Calculated properties

Bi5SbAs6 (#8); r²SCAN; volume 29.3 Å³ per atom